Task: estimate the DFT-r2SCAN result for perovskite CaNbO$_{3}$.
Answer: intrinsic coherence length ξ$_{0}$ from r²SCAN 3171 nm, defect-free London length λ$_{L}$ with the r2SCAN functional 56 nm, twice the first moment of the Eliashberg function α²F(ω) in r2SCAN 654 meV², α²F-weighted log-average phonon energy from r2SCAN 34.1 meV and thermodynamic critical field H$_{c}$ at 0 K 1 mT

Q: What does DFT-r2SCAN give for Ir$_{2}$ZrSi [Cmcm]?
A: The intrinsic coherence length ξ$_{0}$ from r²SCAN is 469 nm, the defect-free London length λ$_{L}$ with the r2SCAN functional is 72 nm, the twice the first moment of the Eliashberg function α²F(ω) in r2SCAN is 153 meV² and the α²F-weighted log-average phonon energy from r2SCAN is 14.2 meV.